Computed values

Calculations on Ge2Sn3C3 (space group Pm) with vdW-DF3-opt1 yield a density of states within about 0.4 eV of the Fermi level of 0.089 states/eV per atom.